Simulation summary

bare Cu(111) surface, reaction HfCp(NMe2)3 → C11H22HfN3* + H* (by C-H scission; HfCp(NMe2)3 = (cyclopentadienyl)tris(dimethylamido)hafnium) at a full inhibitor layer of butyl(dimethylamino)dimethylsilane (bound by SiMe2(nBu)(NMe2) → SiC8H20N* + ½ H2; 1.3 per nm²), supercell area of 1.48 nm² by r²SCAN+rVV10 -> net Bader charge of the reacting Cu atom at the TS -0.06 e, net Bader charge of the reacting C atom at the TS 0.55 e, net Bader charge of the reacting H atom at the TS -0.27 e